Calculated properties

Compound & Space group & Functional & Calculated E_gap [eV] & experiment \\
\hline
Rb3YF6 & P-31c & HSE06 & 8.13 & - \\
Cs₃Lu₇Se₁₂ & Pnnm & HSE06 & 2.23 & - \\
Cs2Co2O5 & R-3m & HSE06 & 3.02 & - \\
Mg2CdZnS4 & Pm & HSEsol & 3.19 & - \\
CeIr₂Ge₂ & P4/nmm & r²SCAN & 0.00 & - \\
FeRhO₃ & P6₃/mmc & r²SCAN+U & 1.13 & - \\
Ni₂FeO₄ & Fd-3m & r²SCAN & 0.00 & - \\
Cu4AsTe3 & Fmm2 & HSE06 & 0.00 & - \\
TaO(AsO4) & Cmc21 & r²SCAN & 4.07 & - \\
CuTe2I & P21/c & HSE06 & 1.46 & optical gap = 1.2 eV (single crystal, 298 K, spectral reflectance) \\
alpha-molybdenum(VI) oxide & - & DD-r²SCANH with spin-orbit coupling & 3.88 & band gap = 2.9 eV (crystalline) \\
PbZnOF₂ & Cmcm & HSE06 & 4.03 & - \\